Simulation summary

crystal & space group & functional & remark & formation energy per atom [eV/atom] \\
\hline
tetragonal intermetallic MgAgBi & P4/nmm, tetragonal & DFT (LDA) & doubtful: it includes the strain energy of another functional's geometry & -0.1 \\
YAu2Al & Fm-3m & DFT (LDA) & - & -0.8 \\
rhombohedral cesium zinc antimonide Cs4ZnSb2 & R-3m, rhombohedral & hybrid DFT (HSE06) & - & -0.5 \\
trigonal TiPt2Se4Te2 & P-3m1, trigonal & DFT (r2SCAN) & doubtful: it includes the strain energy of another functional's geometry & -0.7 \\
Sc3Pd2Ag & P4/mmm & MACE-MPA-0 (machine-learned potential) & - & -0.7 \\
monoclinic K2ThPbSeS3 & Pm, monoclinic & SevenNet-0 (machine-learned potential) & - & -1.4 \\
CdZrN2 & R-3m & DFT (r2SCAN) & - & -0.9 \\
tetragonal intermetallic HfPtPdZn & I-4m2, tetragonal & DFT-PBEsol & - & -0.8 \\